DFT results

Within r²SCAN, Y4As2PS [No. 10] is found to have an interband ε_2 at 3 eV of 8.0 and an interband ε_2 at 5 eV of 8.5.
Within r²SCAN, Pt2NiIn [No. 139] is found to have an interband ε_2 at 0.5 eV of 36, an interband ε_2 at 0.75 eV of 30, an interband ε_2 at 1 eV of 23, an interband ε_2 at 1.25 eV of 23, an interband ε_2 at 1.5 eV of 25 and an interband ε_2 at 2 eV of 22.
BaCaBi [No. 139] was studied in r²SCAN+rVV10, where its interband ε_2 at 0.5 eV equals 3.8, its interband ε_2 at 0.75 eV equals 5.1, its interband ε_2 at 1 eV equals 6.1, its interband ε_2 at 1.25 eV equals 5.4, its interband ε_2 at 1.5 eV equals 5.5 and its interband ε_2 at 2 eV equals 7.0.
Gd6C3Cl5 [No. 12] was studied in r²SCAN, where its interband ε_2 at 3 eV equals 3.7 and its interband ε_2 at 5 eV equals 4.0.
Within r²SCAN, Pd5InS [No. 123] is found to have an interband ε_2 at 0.5 eV of 37, an interband ε_2 at 0.75 eV of 33, an interband ε_2 at 1 eV of 36, an interband ε_2 at 1.25 eV of 42, an interband ε_2 at 1.5 eV of 40 and an interband ε_2 at 2 eV of 19.
Within r²SCAN, LiPd6Pt [No. 225] is found to have an interband ε_2 at 3 eV of 8.4 and an interband ε_2 at 5 eV of 4.5.
Y3ScAu2 [Pmc21] was studied in r²SCAN, where its interband ε_2 at 0.5 eV equals 40, its interband ε_2 at 0.75 eV equals 25, its interband ε_2 at 1 eV equals 27, its interband ε_2 at 1.25 eV equals 24, its interband ε_2 at 1.5 eV equals 22 and its interband ε_2 at 2 eV equals 17.
Within r²SCAN, TiRh4Zn2Ge [No. 123] is found to have an interband ε_2 at 3 eV of 22 and an interband ε_2 at 5 eV of 9.2.
Within r²SCAN, LaMgIrSi2 [No. 119] is found to have an interband ε_2 at 0.5 eV of 44, an interband ε_2 at 0.75 eV of 43, an interband ε_2 at 1 eV of 32, an interband ε_2 at 1.25 eV of 22, an interband ε_2 at 1.5 eV of 18 and an interband ε_2 at 2 eV of 17.
Sr3ZnGa [No. 63] was studied in r²SCAN+rVV10, where its interband ε_2 at 3 eV equals 4.2 and its interband ε_2 at 5 eV equals 4.0.
Within r²SCAN, In2Ga2Ge [No. 127] is found to have an interband ε_2 at 0.5 eV of 275, an interband ε_2 at 0.75 eV of 136, an interband ε_2 at 1 eV of 73, an interband ε_2 at 1.25 eV of 60, an interband ε_2 at 1.5 eV of 45 and an interband ε_2 at 2 eV of 23.
Within r²SCAN, Ca2Pd2Au [C2/c] is found to have an interband ε_2 at 0.5 eV of 35, an interband ε_2 at 0.75 eV of 42, an interband ε_2 at 1 eV of 25, an interband ε_2 at 1.25 eV of 21, an interband ε_2 at 1.5 eV of 20 and an interband ε_2 at 2 eV of 13.
MgRh3Ge7 [R-3c] was studied in r²SCAN, where its interband ε_2 at 0.5 eV equals 41, its interband ε_2 at 0.75 eV equals 29, its interband ε_2 at 1 eV equals 35, its interband ε_2 at 1.25 eV equals 31, its interband ε_2 at 1.5 eV equals 30 and its interband ε_2 at 2 eV equals 25.
Ca2Cu2Sn [No. 71] was studied in r²SCAN, where its interband ε_2 at 0.5 eV equals 16, its interband ε_2 at 0.75 eV equals 20, its interband ε_2 at 1 eV equals 22, its interband ε_2 at 1.25 eV equals 37, its interband ε_2 at 1.5 eV equals 36 and its interband ε_2 at 2 eV equals 19.
TaCu4Zn5 [No. 123] was studied in r²SCAN, where its interband ε_2 at 3 eV equals 11 and its interband ε_2 at 5 eV equals 7.1.
ZrTaTe4 [No. 164] was studied in r²SCAN+rVV10, where its interband ε_2 at 3 eV equals 6.7 and its interband ε_2 at 5 eV equals 11.